Compound, Symmetry, Functional, Mixing enthalpy with respect to P3m1 SnGe₃ and P3m1 SnSi₃ [meV/atom]
SnSi₂Ge, "P3m1, #156", GFN1-xTB (tight binding), -6.738